Crystal & Space group & Theory & Electronic dielectric constant & ε0 − ε∞ & RI & Birefringence & R (below Eg) & Clamped-ion polarisability [Å³ per formula unit] \\
\hline
V3O7 & Pmmn & r2SCAN+U+rVV10 and HSE06 & 4.42 & 11.7 & 2.10 & 0.364 & 0.126 & 15.3 \\